Computed values

According to r2SCAN, a substitutional Pb dopant in alpha-Ge (neutral) has an on-site force constant of Pb (in any direction) of 10.8 eV/Å².